First-principles data

Within TM, Ga2Al2P3As (Pm) is found to have a theoretical largest spacing between adjacent energy levels near the Fermi level of 1.396 eV and a theoretical energy gap between occupied and unoccupied states of 1.396 eV.
trigonal YGaN$_{2}$ (P3m1) was studied in rSCAN (remark: doubtful), where its hole eff. mass (directional harmonic avg.) equals 1.641 mₑ.
Within DFT-HSE06, substitutional oxygen on the nitrogen site (site 1 of 3) in orthorhombic Mg$_{2}$TiSiN$_{4}$ (Pmn2$_{1}$) (on 1 of 16 sublattice sites) is found to have a unit-cell edge length a of 6.401 angstrom, a b lattice parameter of 5.664 angstrom, a c-axis length of 5.058 angstrom, an average distance from the dopant site to its 4 nearest neighbors of 1.991 angstrom and a relative variation of the volume per atom of 0.411 %.
hexagonal TlCoCl$_{3}$ (P6$_{3}$/mmc) was studied in DFT-r2SCAN, where its largest local spin magnetic moment μ$_{spin}$ equals 2.616 μ_B.
the orthorhombic WVO$_{4}$ (010) surface (Pbcn) (slab thickness = 11.0 Å) was studied in WC (remark: not the ground state), where its net spin moment equals 0.44 Bohr magnetons per atom.
Within HISS, the tetragonal InAl$_{2}$NP$_{2}$ (100) surface (I$\bar{4}$m2) (slab thickness = 7.5 Å) (remark: doubtful: it includes the strain energy of another functional's geometry) is found to have a surface energy of 0.78 J/m^2.
Within r2SCAN+D3(BJ)-ATM, VIr2 (I41/amd) is found to have a net spin moment of 0.13 Bohr magnetons per atom.
monoclinic MgHg$_{2}$STe$_{2}$ (Cm) was studied in r2SCAN-L, where its cell volume per atom equals 31.5 Å^3/atom.
Within PET-OMat-S (machine-learned potential), orthorhombic Ta$_{7}$Ge (Fmmm) is found to have a cell volume per atom of 18.0 Å^3/atom.
Ir4SnPb3 (Imm2) was studied in MACE-MPA-0 (machine-learned potential), where its cell volume per atom equals 21.3 Å^3/atom.
TaNb3Ru2 (Amm2) was studied in DFT-PBEsol, where its formation energy equals -0.20 eV per atom.
Within SG4, rhombohedral La$_{2}$IrAg (R$\bar{3}$m) is found to have a theoretical E$_{gap}$ of 0.00 eV.
the tetragonal Fe$_{3}$Co$_{2}$ (001) surface (I4/mmm) (slab thickness = 14.1 Å) was studied in DFT-r2SCAN, where its DOS near E$_{F}$ (about ±0.2 eV) equals 0.682 states/eV per atom, its spin polarization near the Fermi level equals -56.92 % and its largest local spin magnetic moment μ$_{spin}$ equals 3.174 μ_B.
Li2YScSe4 (P2/m) was studied in DFT-r2SCAN, where its unit-cell edge length a equals 6.840 angstrom, its b lattice parameter equals 3.963 angstrom and its c-axis length equals 6.865 angstrom.
Within DFT-HSE06, the (010) surface of YCuSTe (P21/c) (3.7 Å film) is found to have an average nearest-neighbour interatomic distance of 2.431 angstrom, a film thickness t from the outermost nuclear positions of 3.560 angstrom and a shortest interatomic contact of 2.277 angstrom.
Within DFT-PBEsol, rhombohedral Mn$_{2}$FeCo (R3m) is found to have a lowest zone-center optical phonon frequency (negative if imaginary) of 122.7 cm-1.
orthorhombic Ca$_{3}$CrN$_{3}$ (Cmcm) was studied in DFT-PBEsol, where its DOS near E$_{F}$ (about ±0.4 eV) equals 0.422 states/eV per atom, its spin polarization near the Fermi level equals 28.41 % and its largest local spin magnetic moment μ$_{spin}$ equals 0.509 μ_B.
Substitutional bismuth on the tungsten site (next to 1 C and 5 N) in monoclinic NbW$_{3}$CN$_{3}$ (Cm) (on 1 of 9 sublattice sites) was studied in DFT-HSE06, where its DOS near E$_{F}$ (about ±0.4 eV) equals 0.236 states/eV per atom.
the orthorhombic ScZr$_{5}$Rh$_{6}$ (010) surface (Cmmm) (slab thickness = 20.7 Å) was studied in DFT-r2SCAN, where its vacuum work function equals 3.91 eV.
Substitutional nickel on the gallium site in tetragonal InGa$_{2}$AlSb$_{4}$ (P$\bar{4}$2m) (on 1 of 8 sublattice sites) was studied in DFT-HSE06, where its theoretical energy gap between occupied and unoccupied states equals 0.000 eV.
Within PET-OMat-S (machine-learned potential), monoclinic Zr$_{2}$Ti$_{3}$VN$_{8}$ (Cm) (remark: doubtful: the cell and its end members may not have kept one structure) is found to have a mixing energy relative to ZrTi$_{2}$N$_{4}$ and ZrV$_{2}$N$_{4}$ in the Cmcm structure of -6.247 meV per atom.
Within DFT-r2SCAN, the tetragonal IrCu (101) surface (P4/nmm) (slab thickness = 10.1 Å) is found to have a vacuum work function of 4.99 eV.
Within SG4, neutral antisite scandium on the zirconium sublattice (next to 12 Zn and 4 Zr) in trigonal ScZr$_{3}$Zn$_{8}$ (P3m1) (36-atom supercell, referenced to the pure elements) (remark: doubtful: it includes the strain energy of another functional's geometry) is found to have an E$_{f}$ of -0.02 eV.
Within N12, substitutional tin on the platinum site (next to 6 Te) in rhombohedral Pt$_{2}$Te$_{3}$ (R$\bar{3}$m) (on 1 of 16 sublattice sites) is found to have a DOS near E$_{F}$ (about ±0.4 eV) of 0.370 states/eV per atom.